Crystal	Case	Functional	Result
ZrO₂:Al (6.25 cat%) in the monoclinic P21/c phase with compensating V_O on 1.56% of sites	epitaxially strained to the (001) plane of the polar phase at +1% biaxial strain, in its own lowest-energy orientation, single Zr₃₀Al₂O₆₃ SQS	r2SCAN+rVV10	volume per cation site 34.52 Å³; half the trace of the in-plane stress tensor (tensile positive) -3.1 GPa
Mg-doped wurtzite ZnO with Mg on 16.7% of cation sites	(0001) film, biaxial strain ε = +2%, one quasi-random cation arrangement in a Zn₄₀Mg₈O₄₈ cell	r2SCAN+rVV10	volume per cation site 23.81 Å³; unit-cell c/a ratio 1.535; mean u parameter 0.3928; half the trace of the in-plane stress tensor (tensile positive) 4.0 GPa
Mg-doped wurtzite ZnO with Mg on 33.3% of cation sites	(0001) film, biaxial strain ε = -1%, one quasi-random cation arrangement in a Zn₃₂Mg₁₆O₄₈ cell	r2SCAN+rVV10	volume per cation site 23.21 Å³; unit-cell c/a ratio 1.626; mean u parameter 0.3777; half the trace of the in-plane stress tensor (tensile positive) -2.2 GPa
strontium-doped Hf₀.₇₅Zr₀.₂₅O₂ in the polar Pca2_1 phase, Sr on 3.12% of cation sites with compensating V_O on 1.56% of O sites	zero stress, one Hf₂₃Zr₈SrO₆₃ special quasirandom structure (SQS)	r2SCAN+rVV10	volume per cation site 33.56 Å³; d_polar, anion average, referenced to fluorite sites 0.283 Å
cubic rocksalt (B1) Al₀.₆₇Sc₀.₃₃N doped with germanium on 12.5% of the cation sites, charge-balanced by vacancies on 4.17% of the cation sites	zero stress, one Al₂₄Sc₁₆Ge₆N₄₈ special quasirandom structure (SQS)	r2SCAN+rVV10	volume per cation site 18.93 Å³
antipolar orthorhombic (Pbca) ZrO₂ where Sn occupies 6.25% of the cation sites and uncompensated vacancies occupy 3.12% of the O sites	zero stress, one Zr₃₀Sn₂O₆₂ special quasirandom structure (SQS)	r2SCAN+rVV10	volume per cation site 33.70 Å³
polar orthorhombic (Pca21) ZrO2 with Mg on 3.12% of the cation sites and compensating vacancies on 1.56% of the O sites	clamped to the polar phase's (111) plane at +1% biaxial strain, in its own lowest orientation, one quasi-random Zr31MgO63 cell	r2SCAN+rVV10	volume per cation site 34.30 Å³; half the trace of the in-plane stress tensor (tensile positive) 3.5 GPa
gadolinium-doped ZrO₂ in the polar Pca2_1 phase, Gd on 6.25% of cation sites with compensating V_O on 1.56% of O sites	(001) film, biaxial strain ε = +2%, one quasi-random cation arrangement in a Zr₃₀Gd₂O₆₃ cell	r2SCAN+rVV10	volume per cation site 35.36 Å³; d_polar, anion average, referenced to fluorite sites 0.243 Å; half the trace of the in-plane stress tensor (tensile positive) 7.7 GPa